{"formula": "Ir5V4W3", "sg": "P4/mmm, no. 123", "xc": "r2SCAN", "volume [Å³ per atom]": 14.3}